1. Sc₂WMn₆ (No. 141): PBEsol total magnetic moment per atom 0.4 μB per atom